Simulation summary

ScGeBiTe₄, neutral bismuth antisite on the scandium site (Bi_Sc) in a sheet, supercell size: 28 atoms by LDA (remark: doubtful) => electron affinity 4.88 eV
Zn₂SeTe (P3m1, #156), (112̄0) surface plane, thickness t = 8.4 Å by PBE => electron affinity 3.70 eV